DFT results

monoclinic HfO2, Zr_Hf–Nb_Hf pair, charge 0, spin 1/2, about C1 symmetry, nucleus: Hf with 7 O at 2.04 to 2.26 Å, 3.29 Å from the atom with the most spin by r2SCAN on HSE06 geometries (remark: hardly checked against measurements for such a metal; the isotropic part lacks core polarization) → ¹⁷⁷Hf Fermi contact hyperfine interaction 6.03 MHz, axial part (A∥ − A_iso)/2 of the ¹⁷⁷Hf hyperfine tensor 0.24 MHz
HfZrO4 (Pc), La on Hf's site next to Ta on Hf's site, polar orthorhombic phase, Hf and Zr in alternate (001) planes, charge +1, spin 1/2, about C1 symmetry, nucleus: Hf with 7 O at 2.03 to 2.26 Å, 2.1 Å from the atom with the most spin by DD-PBE0 on HSE06 geometries (remark: a lower, rearranged state exists; the isotropic part lacks core polarization) → ¹⁷⁷Hf Fermi contact hyperfine interaction -24.0 MHz, axial part (A∥ − A_iso)/2 of the ¹⁷⁷Hf hyperfine tensor -0.87 MHz